Calculated properties

Q: What does PET-OMat-S (machine-learned potential) give for LaGa2 (P6/mmm, #191) (under uniaxial strain of -1% in the [1-100] direction)?
A: The wavenumber of the lowest-lying optical phonon at the Brillouin zone centre (negative if imaginary) is 51.31 cm⁻¹.